Simulation summary

reaction Pt(PF3)2* → Pt(PF3)* + PF3* on Si-terminated PtSi(011) (axes b < a < c) precovered with 10.1 Si per nm², slab cell with a surface area of 1.58 nm²
functional: rev-vdW-DF2
breaking Pt-P bond distance at the TS: 2.94 angstrom
imaginary frequency of the transition state (magnitude, rigid slab): 52 cm⁻¹
net Bader charge of the adsorbate at the transition state: -0.96 e
zero-point energy correction to the forward activation energy: -0.03 eV